| Crystal | Symmetry | Functional | Result |
|---|---|---|---|
| Ba3Sn5 | Cmcm, no. 63 | r²SCAN | distance between nearest tin atoms 3.00 Å; d_NN(Ba–Sn) 3.52 Å |
| BaSi2Zn | Pnma, no. 62 | r²SCAN | distance between nearest silicon atoms 2.36 Å; d_NN(Zn–Si) 2.54 Å; d_NN(Ba–Si) 3.29 Å |
| Ca2LaMoO6 | P21/c, no. 14 | r2SCAN+U | d_NN(Mo–O) 1.91 Å; d_NN(Ca–O) 2.30 Å; d_NN(La–O) 2.39 Å |
| Cu2O2Tl | Imma, no. 74 | r²SCAN | d_NN(Cu–O) 1.82 Å; d_NN(Tl–O) 2.45 Å |
| As8AuPt3 | R-3, no. 148 | r²SCAN | distance between nearest arsenic atoms 2.43 Å; d_NN(Pt–As) 2.51 Å; d_NN(Au–As) 2.59 Å |
| CuRh2Si | P4/mmm, no. 123 | r²SCAN | d_NN(Rh–Si) 2.46 Å; d_NN(Rh–Cu) 2.62 Å |
| Ni2CoTe2 | Ibam | r²SCAN | d_NN(Co–Te) 2.46 Å; d_NN(Ni–Te) 2.48 Å |
| AgAuBa5 | P21/m, no. 11 | r²SCAN | d_NN(Ba–Au) 3.26 Å; d_NN(Ba–Ag) 3.44 Å |
| HgI6Tl2Zn2 | P-1, no. 2 | r2SCAN+rVV10 | d_NN(Zn–I) 2.55 Å; d_NN(Tl–Hg) 3.19 Å |
| Fr2RbAsI6 | Fm-3m | r2SCAN+rVV10 | d_NN(As–I) 2.85 Å; d_NN(Rb–I) 3.37 Å; d_NN(Fr–I) 4.40 Å |
| Ag2CoF9K3 | P-1, no. 2 | r2SCAN+U | d_NN(Co–F) 1.88 Å; d_NN(Ag–F) 2.15 Å; d_NN(K–F) 2.68 Å |
| PbIr4S8 | C2 | r²SCAN | d_NN(Ir–S) 2.31 Å; d_NN(Pb–S) 2.91 Å |
| Ga3Rh4Zn | R-3m, no. 166 | r²SCAN | d_NN(Rh–Ga) 2.56 Å; d_NN(Rh–Zn) 2.61 Å |
| Ge3SnV12 | Pmmm, no. 47 | r²SCAN | distance between nearest vanadium atoms 2.25 Å; d_NN(V–Ge) 2.61 Å; d_NN(V–Sn) 2.71 Å |
| As2FrSe4 | P-1, no. 2 | r2SCAN+rVV10 | d_NN(As–Se) 2.38 Å; distance between nearest selenium atoms 2.40 Å; d_NN(Fr–Se) 3.58 Å |
| NaPaRb2Te4 | P2/m, no. 10 | r2SCAN+rVV10 | d_NN(Pa–Te) 2.93 Å; d_NN(Na–Te) 3.20 Å; d_NN(Rb–Te) 3.54 Å |
| CoGe4Pt | R-3m, no. 166 | r²SCAN | d_NN(Co–Ge) 2.39 Å; d_NN(Pt–Ge) 2.56 Å |
| As2Ca2Ni | C2/m, no. 12 | r²SCAN | d_NN(Ni–As) 2.27 Å; d_NN(Ca–As) 3.02 Å |
| H6IrNd | R-3m, no. 166 | r²SCAN | d_NN(Ir–H) 1.65 Å; d_NN(Nd–H) 2.53 Å |
| triplite-type Co2FO4P | - | r2SCAN+U | d_NN(P–O) 1.53 Å; d_NN(Co–F) 2.01 Å; d_NN(Co–O) 2.02 Å |
| AuPd9V2 | P4/mmm, no. 123 | r²SCAN | d_NN(V–Pd) 2.65 Å; distance between nearest palladium atoms 2.72 Å; d_NN(Pd–Au) 2.75 Å |
| MnS6Ta2 | P-1, no. 2 | r2SCAN+rVV10 | d_NN(Ta–S) 2.30 Å; d_NN(Mn–S) 2.49 Å |
| C18H10FeN6Ni | Pnnm | r2SCAN+rVV10 | d_NN(C–H) 1.07 Å; d_NN(C–N) 1.16 Å; distance between nearest carbon atoms 1.21 Å; d_NN(Ni–C) 1.83 Å; d_NN(Fe–N) 1.89 Å |
| B4CaPt6 | P-3m1, no. 164 | r²SCAN | distance between nearest boron atoms 1.90 Å; d_NN(Pt–B) 2.15 Å; d_NN(Ca–Pt) 3.33 Å |
| PbPuRb2Te4 | P2/m, no. 10 | r2SCAN+rVV10 | d_NN(Pu–Te) 3.04 Å; d_NN(Pb–Te) 3.24 Å; d_NN(Rb–Te) 3.58 Å |
| CoMnTi2 | Fm-3m, no. 225 | r²SCAN | d_NN(Ti–Co) 2.56 Å; d_NN(Ti–Mn) 2.56 Å |
| AcGaSe3 | C2/m | r2SCAN+rVV10 | d_NN(Ga–Se) 2.37 Å; d_NN(Ac–Se) 3.17 Å |
| Ca2GeNi3Sn | Pmma, no. 51 | r²SCAN | d_NN(Ni–Ge) 2.30 Å; d_NN(Ni–Sn) 2.50 Å; d_NN(Ca–Ni) 2.79 Å |
| Am5N6Y | C2/m, no. 12 | r²SCAN | d_NN(Am–N) 2.48 Å; d_NN(Y–N) 2.48 Å |
| C3H9Cl3GaOP | Cc, no. 9 | r2SCAN+rVV10 | d_NN(H–C) 1.09 Å; d_NN(P–O) 1.54 Å; d_NN(Ga–O) 1.84 Å; d_NN(Ga–Cl) 2.17 Å |
| Ca6Sr | R-3, no. 148 | r²SCAN | distance between nearest calcium atoms 3.83 Å; distance between nearest strontium atoms 3.88 Å |
| Cr2NPtV | P4/mmm, no. 123 | r²SCAN | d_NN(Cr–N) 1.96 Å; d_NN(V–N) 1.96 Å; d_NN(V–Pt) 2.77 Å |